[r²SCAN+rVV10] amorphous SiO2 with 4.1 OH/nm², reaction O-H* + O-Sn(NMe2)3* → (O)2Sn(NMe2)2* + HNMe2 (later ligand exchange; following O-H* + Sn(NMe2)4 → O-Sn(NMe2)3* + HNMe2; the grafted Sn is bonded to one O of the surface), 1.45 nm² surface cell (remark: one patch of a glass that a learned potential made): formed Sn-O bond length in the final state (FS) = 2.01 Å